{"formula": "(011)-oriented SnSiS3 surface", "sg": "Pnma", "xc": "r2SCAN+rVV10", "IP [eV]": 6.13}